First-principles data

WAsBr, two-dimensional crystal, +1% biaxial strain in its plane
functional: LDA
work function: 4.65 eV

TiSn2S3Se3, sheet, +1% uniaxial strain along a shortest lattice vector
functional: PBEsol
remark: doubtful
work function: 5.94 eV

niobium(IV) telluride (NbTe₂), two-dimensional crystal
functional: PBE
work function: 4.93 eV

TiSnS₂Se₂, two-dimensional crystal
functional: RPBE
remark: doubtful
work function: 5.44 eV

SnSSe, two-dimensional crystal, on the lattice of WSSe
functional: HSE03
remark: doubtful: this k-mesh is coarse for a metal
work function: 5.58 eV

titanium(III) bromide (TiBr₃), two-dimensional crystal, +1.5% biaxial strain in its plane
functional: PBEsol
remark: doubtful: the k-mesh, or the interpolation on it, may be too coarse
work function: 4.88 eV

SnWS₂Se₂, two-dimensional crystal
functional: PBE
work function: 5.33 eV

TaSnS4, sheet, +2.4% biaxial strain in its plane
functional: LDA
work function: 5.82 eV

CoFeO₄, two-dimensional crystal, +1% biaxial strain in its plane
functional: PBEsol
work function: 7.40 eV

NbMoTe4, sheet
functional: optB88-vdW
work function: 5.21 eV

Ta₃S₅Te, two-dimensional crystal
functional: PBE
remark: doubtful
work function: 5.22 eV

ZrSeTe, sheet, +2% uniaxial strain in its plane, at right angles to a shortest lattice vector, other dimensions held
functional: LDA
work function: 5.16 eV

HfSnSSe₃, two-dimensional crystal
functional: PW91
remark: doubtful
work function: 6.00 eV

CuSnO₂, two-dimensional crystal, -1.2% uniaxial strain in its plane, at right angles to a shortest lattice vector
functional: PBE
remark: doubtful
work function: 5.07 eV

FeMnPBr, two-dimensional crystal
functional: LDA
remark: doubtful
work function: 5.36 eV

WNbSe₄, two-dimensional crystal
functional: LDA
work function: 5.62 eV

Ga2Te3, sheet
functional: PBEsol
work function: 5.12 eV

Re2Se3Te, sheet
functional: PBEsol
remark: doubtful
work function: 4.04 eV

Sn₂SeTe₃, two-dimensional crystal, on the lattice of W2SeTe3
functional: r2SCAN
remark: doubtful
work function: 5.17 eV

WNbSO₃, two-dimensional crystal
functional: PBEsol
work function: 6.51 eV

WTaS₄, two-dimensional crystal
functional: PBE
work function: 5.82 eV

vanadium trichloride (VCl₃), two-dimensional crystal
functional: PBE
remark: not the ground state
work function: 6.03 eV

elemental silicon (Si), two-dimensional crystal
functional: r2SCAN
work function: 4.68 eV

NbTaS₂Se₂, two-dimensional crystal, -0.8% biaxial strain in its plane
functional: LDA
work function: 5.20 eV

niobium disulphide (NbS₂), two-dimensional crystal, on the lattice of NbSe2
functional: r2SCAN
work function: 6.25 eV

NbHfSe₃Te, two-dimensional crystal
functional: PBEsol
remark: doubtful
work function: 4.70 eV

Zr₂S₂SeTe, two-dimensional crystal, on the lattice of Mo2S2SeTe
functional: r2SCAN
remark: doubtful
work function: 4.80 eV

titanium(IV) selenide (TiSe₂), two-dimensional crystal, -1.2% biaxial strain in its plane
functional: r2SCAN
work function: 5.42 eV

MoSnS4, sheet
functional: r2SCAN
work function: 5.84 eV

TiSTe, two-dimensional crystal, +2% biaxial strain in its plane
functional: PBE+SOC
work function: 4.98 eV

MoNbSe₄, two-dimensional crystal, +0.8% biaxial strain in its plane
functional: r2SCAN
work function: 5.65 eV

Re2S3Se, sheet
functional: HSE06
remark: doubtful: this k-mesh is coarse for a metal
work function: 4.82 eV